Computed values

r2SCAN+rVV10 gives the reaction C6H15Si* + H2O → C6H16OSi + H* at a full inhibitor layer of butyl(dimethylamino)dimethylsilane (bound by SiMe2(nBu)(NMe2) + H* → SiC6H15* + C2H7N; 2.5 per nm²) on amorphous HfO2 with 6.7 OH per nm² (1.19 nm² cell) (remark: one patch of a glass that a learned potential made; the saddle may be that of another motion) a Si–O separation at the saddle point for the bond that forms of 1.84 angstrom, a H–O separation at the saddle point for the bond that forms of 0.97 angstrom, an O–H separation at the saddle point for the bond that breaks of 2.08 angstrom, a Si–O separation at the saddle point for the bond that breaks of 1.96 angstrom and a TS imaginary frequency (lower bound) of 60 cm^-1.
rev-vdW-DF2//r2SCAN+rVV10 gives the reaction C4H12NOSi* + H2 → C4H13NOSi + H* at a full inhibitor layer of bis(dimethylamino)dimethylsilane (bound by SiMe2(NMe2)2 + H* → SiC4H12N* + C2H7N; 2.0 per nm²) on amorphous MoO3 surface bearing 4.1 OH groups per square nanometer, a model of the native oxide on Mo metal (1.46 nm² periodic slab model) (remark: r2SCAN+rVV10 missed its lab check on layers' densities and losses; one patch of a glass that a learned potential made) an activation barrier from the adsorbed state of 1.99 eV, an apparent activation energy relative to the separated reactants of 1.86 eV, a ΔEr for forming the adsorbed products from the non-interacting reactants of 0.63 eV, an energy of the separated products relative to the separated reactants of 2.02 eV and a desorption energy of the gaseous by-product of 1.39 eV.
transition-state theory on r2SCAN+rVV10 gives the reaction Ru(EtCp)2 → C14H17Ru* + H* (by C-H scission, on the surface's metal atoms; Ru(EtCp)2 = bis(ethylcyclopentadienyl)ruthenium) at a full inhibitor layer of (dimethylamino)trimethylsilane (bound by SiMe3(NMe2) → SiC3H9* + C2H6N*; 1.1 per nm²) on Ru(0001) surface covered by a quarter monolayer of oxygen on hcp sites in a (2×2) pattern (at a gas pressure of 10 Pa, in a 1.76 nm² simulation cell) (remark: not checked against measurements; the inhibitors move aside, over an unknown barrier; with estimated vibrations) an activation energy for reaction out of the adsorbed state from the Arrhenius equation at 250 °C of 0.88 eV, a log10(ν / s⁻¹) of the reaction out of the adsorbed state at 250 °C of 14.1, a log10 of the rate constant from the adsorbed state in s⁻¹ at 250 °C of 5.6, a log10(k_rev/s⁻¹) at 250 °C of 5.0 and a log10 of the reactive sticking probability at 250 °C of -4.1.
transition-state theory on r2SCAN+rVV10 predicts that the reaction MoO2Cl2 → MoOCl2* + O* at a full inhibitor layer of butanethiol (bound by BuSH → C4H9S* + ½ H2; 6.5 per nm²), less one molecule per cell, on NiAl(110) (clean surface) (at a gas pressure of 10 Pa, in a 0.92 nm² simulation cell) (remark: not checked against measurements; from a constrained structure, not a true saddle; the adsorbed precursor is ionized, so this holds only at about one per cell; the inhibitors move aside, over an unknown barrier; the rate leaves out the wait in a deeper state, so may be far too fast; the reference layer relaxed to a lower form; the top may be a constrained point on the way into the layer; with estimated vibrations) has a log10 of the net rate per site in s⁻¹ at 250 °C, ignoring competing reactions of -1.6, a log10 of the net rate per site in s⁻¹ at 400 °C, ignoring competing reactions of -1.3 and a log10 of the net rate per site in s⁻¹ at 550 °C, ignoring competing reactions of -1.1.
r2SCAN+rVV10 gives Mo(CO)6 adsorbed on a full inhibitor layer of aniline (bound by aniline → C6H6N* + ½ H2; 4.5 per nm²), less one molecule per cell, on TiN(100) (clean surface) (1.78 nm² periodic slab model) (remark: not checked against measurements; its electronic state is in doubt) a molecular adsorption energy, E(surface + molecule) − E(surface) − E(molecule) of -0.64 eV.
r2SCAN+rVV10 gives bis(ethylcyclopentadienyl)ruthenium adsorbed on a full inhibitor layer of phenol (bound by phenol + OH* → C6H5O* + H2O; 4.1 per nm²) on a-SiO2 slab with 4.1 surface OH per nm² (1.45 nm² periodic slab model) (remark: not checked against measurements; one patch of a glass that a learned potential made; the slab has a lower form) a molecular adsorption energy, E(surface + molecule) − E(surface) − E(molecule) of -0.91 eV.
transition-state theory on rev-vdW-DF2//r2SCAN+rVV10 gives the reaction Ru(tmm)(CO)3 → Ru(tmm)(CO)2* + CO (Ru(tmm)(CO)3 = tricarbonyl(trimethylenemethane)ruthenium) at a full inhibitor layer of (dimethylamino)trimethylsilane (bound by SiMe3(NMe2) + H* → SiC3H9* + C2H7N; 3.3 per nm²) on Si0.5Ge0.5(100), with OH on each dimer's Si and H on its Ge, on alternate sides of the row (1.22 nm² cell, gas at 10 Pa) (remark: not checked against measurements; from a constrained structure, not a true saddle; one random arrangement of the alloy; the final products' energy is unknown; with estimated vibrations) a log10 of the net rate per site in s⁻¹ at 150 °C, ignoring competing reactions of -72.4, a log10 of the net rate per site in s⁻¹ at 250 °C, ignoring competing reactions of -58.9 and a log10 of the net rate per site in s⁻¹ at 350 °C, ignoring competing reactions of -49.7.
r2SCAN+rVV10 predicts that MoO2Cl2 adsorbed on a full inhibitor layer of acetic acid (bound by AcOH → C2H3O2* + ½ H2; 6.7 per nm²), less one molecule per cell, on bare Cu(111) slab (1.48 nm² periodic slab model) (remark: a small barrier may precede the bound state; the inhibitors move aside, over an unknown barrier) has a shortest oxygen–copper distance, from the molecule to the surface of 1.93 angstrom, a shortest Mo–O distance between the molecule and an inhibitor (Mo in the molecule, O in the inhibitor) of 2.06 angstrom, a vertical distance of the precursor's Mo above the undisturbed layer's highest heavy atom of -0.9 angstrom and a total Bader charge of the adsorbed molecule of -0.71 e.
r2SCAN+rVV10 predicts that the reaction F* + Hf(NEtMe)4 → NEtMe* + HfF(NEtMe)3 (Hf(NEtMe)4 = tetrakis(ethylmethylamido)hafnium) on amorphous Si3N4 surface with 4.3 F atoms and 4.3 NH groups per nm² (1.16 nm² periodic slab model) (remark: its edge-sharing tetrahedra may be unusually reactive; one patch of a glass that a learned potential made; the slab has a lower form) has a length of the new N-Si bond in the product of 1.71 angstrom.
r2SCAN+rVV10 predicts that the reaction Ru(EtCp)2 → C14H17Ru* + H* (by C-H scission; Ru(EtCp)2 = bis(ethylcyclopentadienyl)ruthenium) at a full inhibitor layer of butanethiol (bound by BuSH → C4H9S* + ½ H2; 7.0 per nm²) on bare Rh(111) slab (0.99 nm² periodic slab model) (remark: not checked against measurements; a surface atom is drawn up, over an unknown barrier; from a constrained structure, not a true saddle; r2SCAN+rVV10's magnetism here may be an artefact) has an apparent activation energy relative to the separated reactants of 4.84 eV, an activation barrier from the adsorbed state of 5.45 eV and an inhibitor-induced shift in transition-state energy (inhibited minus uninhibited surface, each at its best site) of 6.69 eV.
transition-state theory on rev-vdW-DF2//r2SCAN+rVV10 gives MoCl5 adsorbed on a full inhibitor layer of (dimethylamino)trimethylsilane (bound by SiMe3(NMe2) → SiC5H14N* + ½ H2; 0.9 per nm²) on clean NiSi(010) (Pnma setting, b the shortest axis) (at a gas pressure of 10 Pa, in a 1.13 nm² simulation cell) (remark: not checked against measurements; the slab has a lower form; with estimated vibrations) a log10 θeq of the intact molecule at 400 °C, neglecting reactions of 0.0.
transition-state theory on r2SCAN+rVV10 predicts that the reaction C4H9S* → C4H9* + S* at a full inhibitor layer of butanethiol (bound by BuSH + OH* → C4H9S* + H2O; 3.8 per nm²) on non-crystalline RuO2 skin on Ru(0001) carrying 3.8 OH groups per nm² (native oxide of ruthenium, modelled) (1.57 nm² periodic slab model) (remark: this method missed its lab check on layers' densities and losses; its electronic state is in doubt; one patch of a glass that a learned potential made; with estimated vibrations) has a log10 of the forward pre-exponential factor (in s⁻¹) at 250 °C of 13.3 and a log10 k_fwd (k_fwd in s⁻¹) at 250 °C of -2.2.
optB88-vdW//r2SCAN+rVV10 gives the reaction MoO2Cl2 → MoOCl2* + O* at a full inhibitor layer of butanethiol (bound by BuSH → C4H9S* + ½ H2; 6.1 per nm²) on bare W(110) slab (1.48 nm² periodic slab model) (remark: not checked against measurements; the inhibitors move aside, over an unknown barrier) a ΔEr for forming the adsorbed products from the non-interacting reactants of -2.68 eV.
transition-state theory on optB88-vdW//r2SCAN+rVV10 predicts that the reaction [C6H5N]H* + AlCl3 → [C6H5N]AlCl2* + HCl at a full inhibitor layer of aniline (bound by aniline → C6H6N* + ½ H2; 2.6 per nm²) on bare Mo(110) slab (at a gas pressure of 10 Pa, in a 1.54 nm² simulation cell) (remark: not checked against measurements; from a constrained structure, not a true saddle; the products lie above the transition state; with estimated vibrations) has an activation energy for reaction out of the adsorbed state from the Arrhenius equation at 250 °C of 2.02 eV, a log10 of the rate constant from the adsorbed state in s⁻¹ at 250 °C of -6.4 and a log10 of the reactive sticking probability at 250 °C of -7.7.
transition-state theory on rev-vdW-DF2//r2SCAN+rVV10 predicts that the reaction O-H* + MoF6 → O-MoF5* + HF on GaN(0001) with three OH and one H2O per four surface Ga atoms (at a gas pressure of 10 Pa, in a 1.05 nm² simulation cell) (remark: this method missed its lab check on sticking probabilities; a higher saddle may lie on the way; includes a surface proton's move; the polar slab has an unscreened field; the slab has a lower form) has an activation energy for reaction out of the adsorbed state from the Arrhenius equation at 250 °C of 0.53 eV and a log10 of the rate constant from the adsorbed state in s⁻¹ at 250 °C of 8.7.
r2SCAN+rVV10 predicts that the reaction Hf(MeCp)2Me2 → C14H19Hf* + H* (by C-H scission; Hf(MeCp)2Me2 = dimethylbis(methylcyclopentadienyl)hafnium) on clean (001) surface of C54-type TiSi2 (1.57 nm² periodic slab model) (remark: the slab has a lower form) has a C–H separation at the saddle point for the bond that breaks of 1.52 angstrom, a TS imaginary frequency (lower bound) of 739 cm^-1 and a ZPE correction to the transition-state energy, relative to the separated reactants of -0.16 eV.
transition-state theory on r2SCAN+rVV10 predicts that the reaction Ru(EtCp)2 → Ru(EtCp)* + EtCp* (Ru(EtCp)2 = bis(ethylcyclopentadienyl)ruthenium) at a full inhibitor layer of aniline (bound by aniline → C6H6N* + H*; 2.7 per nm²), less one molecule per cell, on Al2O3 (amorphous, bare surface) (at a gas pressure of 10 Pa, in a 1.11 nm² simulation cell) (remark: not checked against measurements; an unconfirmed saddle; crowded by its periodic images; one patch of a glass that a learned potential made; the product can fall back, so it assumes a further step that takes 1 s; with estimated vibrations) has a log10 of the net rate per site in s⁻¹ at 150 °C, ignoring competing reactions of -44.3, a log10 of the net rate per site in s⁻¹ at 250 °C, ignoring competing reactions of -38.2 and a log10 of the net rate per site in s⁻¹ at 350 °C, ignoring competing reactions of -34.3.
transition-state theory on HSE06-D3(BJ)//r2SCAN+rVV10 predicts that H2 adsorbed on amorphous WO3 with 4.1 OH per nm² (a model of tungsten's native oxide), carrying the product of O-H* + Ru(acac)3 → O-Ru(acac)2* + Hacac (at a gas pressure of 10 Pa, in a 1.46 nm² simulation cell) (remark: not checked against measurements; one patch of a glass that a learned potential made; the precursor's own reaction is doubtful) has a log10 θeq of the intact molecule at 250 °C, neglecting reactions of -8.0.
rev-vdW-DF2//r2SCAN+rVV10 gives the reaction Ru(tmm)(CO)3 → Ru(tmm)(CO)2* + CO* (Ru(tmm)(CO)3 = tricarbonyl(trimethylenemethane)ruthenium) at a full inhibitor layer of acetic acid (bound by AcOH → C2H3O2* + ½ H2; 7.2 per nm²) on bare Pt(111) slab (1.67 nm² periodic slab model) (remark: not checked against measurements; from a constrained structure, not a true saddle; the inhibitors move aside, over an unknown barrier) an apparent activation energy relative to the separated reactants of 3.76 eV, an activation barrier from the adsorbed state of 4.04 eV and an inhibitor-induced shift in transition-state energy (inhibited minus uninhibited surface, each at its best site) of 6.75 eV.